Computed values

According to LAK, a neutral Zr-on-Si antisite in ZrSiC2 (R3m) (28-atom cell, from the pure elements) (remark: doubtful: it includes the strain energy of another functional's geometry) has a ΔEf of -0.37 eV.
At the SCAN level, a neutral Sn-on-Hf antisite in Hf2CSn MAX phase (P63/mmc) (32-atom cell) shows an average DOS within approximately ±0.4 eV of the Fermi level of 0.310 states/eV per atom.
At the r2SCAN level, a (1 1 0)-oriented RhAl₃ surface (P4/mmm) (4.0 Å film) shows an electron work function of 4.50 eV.
According to r2SCAN+rVV10, Ge₃BrI₅ (P3m1) has a ΔEf of -0.61 eV atom⁻¹.